DFT results

r2SCAN+rVV10 predicts that the etch step (*O)3Si(OH) + HF(g) → (*O)2SiF(OH) + *OH (HF breaking the Si-O back bond) on α-quartz SiO2(10-10) with 7.6 vicinal silanols per nm² (1.31 nm² cell) has a HOMO level of the slab before the etch step (E_vac = 0) of -8.50 eV, an energy of the lowest unoccupied state of the initial slab, referenced to vacuum of -2.06 eV and an out-of-plane dipole change per cell at the transition state (relative to the surface before reaction, positive outwards) of -0.05 e Å.